Simulation summary

Formula; Symmetry; Case; Functional; Remark; Result
reaction Ti(CH3)2Cp2* → Ti(CH2)(CH3)Cp2* + H* on Si-terminated C54-TiSi2(111) precovered with 3.9 N(CH3)2 per nm²; -; 1.82 nm² of surface per periodic cell; rev-vdW-DF2; "this method missed its lab check on clean surfaces' barriers; the barrier may be too high, as the path starts above the reactants' lowest state; the layer rearranges into a higher form than its reference, and a lower one may exist; the search may have missed a lower arrangement of the layer; only an estimate, as no saddle converged"; "activation energy from the adsorbed reactant 2.18 eV; transition-state level on the energy profile, with the gas-phase reactant as zero 1.63 eV; transition-state destabilization relative to the clean surface, both energies referenced to the gas (positive = less stable) 1.82 eV"
bixbyite In2O3; -; N on the O site neighboring the In vacancy, 6-fold O-coordinated In site, mean distance 2.19 Å, total magnetic moment 1 μB for q = +3 and 0 μB for q = +2; DD-r²SCAN; "it has rearranged away from the named sites; one charge is never the lowest (negative U); the same atoms are lower as another defect; the host also self-traps holes; such barriers missed their lab check, and real ones can be far lower"; "classical h⁺ capture barrier (CCD curve crossing, q_initial = +2) 0.01 eV; Marcus barrier height for hole trapping at the defect with charge +2 0.02 eV"
amorphous In-Ga oxide (In:Ga = 1:1); -; "O atom (bonded to 2 In and 1 Ga; 2.90 Å from the defect) at an O vacancy (charge 0; the missing O was bonded to 2 In and 2 Ga; nearest metals In at 2.0 Å, Ga at 2.0 Å, Ga at 2.4 Å, In at 2.9 Å and In at 3.4 Å)"; DFT (r2SCAN); "not checked against measurements; a learned potential made the glass; with the core hole its sign may differ"; "initial-state oxygen 1s core-electron binding energy minus its mean value in the film without defects -0.36 eV; initial-state contribution to the O 1s binding energy shift, referenced to the same atom with no defect present 0.48 eV"
Th diffusion along the Σ5 (310)[001] symmetric tilt grain boundary in fcc Ir; -; -; RPBE; the same calculation in r2SCAN missed its lab check; "[001] diffusion activation energy, migration plus any defect formation 3.77 eV; [1-30] diffusion activation energy, migration plus any defect formation 3.55 eV; change in diffusion activation energy from bulk to boundary (direction of lowest activation energy) 0.69 eV; ΔQ + E_seg for the direction of lowest activation energy, with ΔQ = Q_gb − Q_bulk -2.92 eV"
Rh(hfac)(CO)2 adsorbed on Rh(111) precovered with 2.5 I per nm²; -; 1.57 nm² cell, hfac: hexafluoroacetylacetonate; r²SCAN+rVV10//rev-vdW-DF2; "the same calculation in rev-vdW-DF2 missed its lab check on clean surfaces; the slab's lower magnetic state isn't used"; "adsorption energy ΔE_ads (exothermic negative) -4.12 eV; ΔE_ads relative to the clean surface (positive = weaker adsorption) 0.13 eV"
periclase (MgO); -; Ti on the Mg site neighboring the Mg vacancy, ground-state structure at each charge state q; DD-r²SCAN; not checked against measurements; "lowest principal elastic dipole moment at charge 0 (positive sign: defect expands the lattice) -0.4 eV; intermediate eigenvalue of the elastic dipole tensor in charge state 0 (positive for lattice expansion) 1.2 eV; largest eigenvalue of the defect force-dipole tensor at charge 0 (positive when the defect expands the lattice) 2.5 eV"
Mn-for-Al substitution at the Σ7 [-111] (321) symmetrical tilt GB of NiAl (CsCl prototype); -; areal solute density 1.09 atoms/nm²; r²SCAN + Landauer transport; "this method missed its lab check on pure metals' clean boundaries; what a magnetic solute adds depends strongly on the functional; may not be converged"; "spin-up specific resistance 1.41 fΩ m²; spin-down areal resistance 1.67 fΩ m²"
pristine Mo(110) slab; -; band of the antisymmetric C-H stretch of CH3 bonded to N (2 modes per cell) at the reacting site after the step NMe2* → NMe* + CH3* (earlier: NMe2 is adsorbed alone), cell covering 1.1 square nanometres; rev-vdW-DF2; "not checked against measurements; the product may have lower forms"; surface-normal component of the infrared intensity per cell 0.0 km/mol
amorphous indium gallium zinc oxide with an atomic ratio of In:Ga:Zn = 2:3:1; -; "O atom (bonded to 3 Ga; 2.56 Å from the defect) at an O vacancy holding one H (charge -1; as H on metal; the missing O was bonded to 1 In and 2 Ga; nearest metals Ga at 1.7 Å, In at 1.8 Å, Ga at 2.1 Å, Ga at 3.0 Å and Ga at 3.5 Å)"; LAK on r²SCAN geometries; "such values missed their lab check; a learned potential made the glass; the structure isn't a minimum in HSE06; metals trap two of the electrons, and in HSE06 such forms are almost never as stable as charge +1; includes a lasting rearrangement of the glass"; electric quadrupole coupling constant C_Q of the O-17 nucleus 4.47 MHz
Al3Cu2; No. 164; free-standing (11-20) slab, 0.41 nm thick,, 2-atomic-layer-thick film; DFT (r2SCAN); not checked against measurements; "excess energy with respect to bulk at 0 K 0.500 eV atom⁻¹; excess energy per unit nominal surface area at 0 K 1.13 J/m²"
amorphous In-Zn-O with In:Zn = 2:1; -; Zn atom (bonded to 5 O at 2.02 to 2.10 Å), defect-free, melt-quenched sample 3; DFT (r2SCAN); "such values missed their lab check; a learned potential made the glass"; "⁶⁷Zn C_Q 20.8 MHz; η_Q 0.28"
single Sc atom on free-standing graphene with a six-atom vacancy (one ring removed) whose 6 edge atoms are each terminated by one F; -; at the first-order saddle point of the penetration path; r²SCAN+rVV10; -; "distance from the sheet's mid-plane 1.82 angstrom; Bader partial charge of scandium 1.65 e; Hirshfeld magnetic moment of Sc 0.03 μ_B; total magnetic moment 0.87 μ_B; nearest-neighbor Sc–C distance 2.00 angstrom; nearest-neighbor Sc–F distance 2.01 angstrom"
reaction Cu(CF2C(O)CHC(CF3)O)(cod)* → Cu(CF2C(O)CHC(CF3)O)* + cod* on Al/Cu-terminated η2-CuAl(001) (axes b < c < a); -; cod: 1,5-cyclooctadiene; r²SCAN+rVV10//rev-vdW-DF2; this method puts whole depositions too far uphill; reaction energy relative to isolated adsorbed species, without coadsorbate interactions -0.25 eV
amorphous Si2N2O; -; reaction Si-O + CH3OH → Si-OCH3 + H-O of one molecule with one Si-O bond, at one 1.61 Å bond picked as typical, with the attacked Si bonded to 3 O and 1 N, and the leaving O to 2 Si at an angle of 114° to the bond, with the molecule beside it, before it reacts; r²SCAN+rVV10; a learned potential made the glass; "atoms-in-molecules (AIM) charge on the Si undergoing attack 3.21 e; net atomic charge of the leaving O from Bader analysis -1.63 e; Bader charge of the oxygen from the molecule -1.34 e; Bader charge of the transferred hydrogen 0.66 e"
rutile SnO2; P42/mnm; Os on Sn's site, charge +1, spin 3/2, about D2h symmetry, nucleus: Os with 6 O at 1.96 to 1.98 Å, part of the defect and with the most spin; hybrid DFT (HSE06); -; "spin-up minus spin-down electron count in the atom's Voronoi cell 2.120 electrons; spin-up minus spin-down s occupation in the atom's PAW sphere 0.121 electrons; PAW-sphere p spin population of the atom 0.016 electrons; N_d↑ − N_d↓ in the atom's PAW sphere 2.136 electrons; N_f↑ − N_f↓ in the atom's PAW sphere -0.020 electrons"
2H-MoS2 (P63/mmc) with Ti on 4.17% of the Mo sites (7.7×10²⁰ cm⁻³); -; bulk layered crystal, periodic array of neutral dopants, at the undoped r2SCAN+rVV10 lattice, no spin-orbit coupling; HSE06 on r²SCAN+rVV10 geometries; not checked against measurements; "calculated E_g (undoped host) 1.489 eV; calculated bandgap from the top of the filled bands to the bottom of the empty bands in the doped cell, on the sampled k-mesh 0.345 eV"
Si0.5Ge0.5(100)-(2×1) slab whose dimer atoms each carry one H; -; "surface Si atom (bonded to H, Si and Ge, and to C of the adsorbate; level with the adsorbate-free surface's top heavy atom) beside intact adsorbed CH2, at a coverage of 0.82/nm²"; r²SCAN+rVV10; "one random arrangement of the alloy; partly dissociated, with a bond stretched by over 18%; at best metastable, as a reacted form is lower; a bond of the surface opens"; "interatomic distance between bonded Si and H atoms 1.50 angstrom; d(Si–Si) 2.36 angstrom; interatomic distance between bonded Si and Ge atoms 2.39 angstrom; bond length between surface Si and adsorbate C 1.89 angstrom"
interstitial H in amorphous Sn-Zn oxide (Sn:Zn = 1:1); -; mean over sites; HSE06 (relaxed in HSE06) + transition-state theory with r²SCAN prefactors; "a learned potential made the glass; not checked against measurements"; "log10 of the proton hop rate (s⁻¹) to another O, lowest-barrier hop, charge state +1, 100 °C 5.0; log10 of the proton hop rate (s⁻¹) to another O, lowest-barrier hop, charge state +1, 250 °C 7.3; log10 of the proton hop rate (s⁻¹) to another O, lowest-barrier hop, charge state +1, 400 °C 8.6"
α-cristobalite SiO2(101) with 4.9 single silanols per nm²; -; "C atom (bonded to H, 2 C and Sr; one of 10 alike) of intact adsorbed SrCp2, coverage 0.61 per nm²"; r²SCAN ΔSCF on r²SCAN+rVV10 geometries; its lab check passed, but had no case like this; binding energy E_b of the carbon 1s level with respect to the vacuum level of the surface without adsorbates (calibrated to one measured line) 288.33 eV
Zr(CH3)F3* + H* → ZrF3* + CH4* step on Al-terminated ZrAl3(110) with the D0₂₃ structure; -; -; RPBE//rev-vdW-DF2; "the saddle is only one stage's, and another may be higher; DFT didn't follow the whole path"; reaction barrier referenced to the separately adsorbed reactants 0.72 eV
wurtzite AlN; No. 186; O on the N site, M_tot = 1 μ_B at q = 0, M_tot = 0 μ_B at q = -1; HISS; "one charge is never the lowest (negative U); such values missed their lab check"; "Franck–Condon shift d_FC in charge state 0, from the geometry of charge state -1 1.59 eV; Franck–Condon shift d_FC in charge state -1, from the geometry of charge state 0 1.53 eV"
Sc/1H-MoTe2 monolayer with one upper-face Te monovacancy (one Sc atom, no substrate); -; -; rev-vdW-DF2 on r²SCAN+rVV10 geometries; the same calculation in r2SCAN+rVV10 missed its lab check; "E_b at the lowest-energy site, relative to the free atom (positive = bound) 5.17 eV; energy at the penetration transition state, referenced to the free atom -1.84 eV; relative energy of the deepest site (zero: adatom on pristine sheet) -3.46 eV; transition-state energy for passing through the sheet, relative to an adatom on the pristine sheet -0.13 eV"
Al on the Mo site at the tetragonal MoSi2(110)/Si-terminated 3C-SiC(111) coincidence interface; -; 0.71 nm² of interface per solute atom, surface cell ratio 4:9, relative rotation 0.1°, residual SiC strain -2% / -2.3%; DFT (r2SCAN); "not checked against measurements; an idealized interface, with no sites tried inside the SiC"; substitutional-solute segregation energy to the MoSi2 fracture surface from bulk MoSi2 (negative for favorable segregation) -3.21 eV
amorphous In-Ga-Zn oxide (In:Ga:Zn = 4:1:1); -; "In atom (with a share of the trapped electrons; neighbours O at 2.18, 2.19, 2.23 and 2.56 Å; nearest metal In at 2.95 Å; 1.73 Å from the defect) at an O vacancy with one H 3.5 Å away (charge -1; as H on metal; the missing O was bonded to 2 In and 1 Ga; the metals nearest to the vacant site are In at 1.7 Å, In at 1.8 Å, In at 2.1 Å, In at 3.0 Å and In at 3.6 Å)"; DFT (r2SCAN); "such values missed their lab check, which had only other elements; a learned potential made the glass; it may ionize in a larger cell; metals trap two of the electrons, and in HSE06 such forms are almost never as stable as charge +1"; "C_Q(¹¹⁵In) 186 MHz; η_Q 0.60"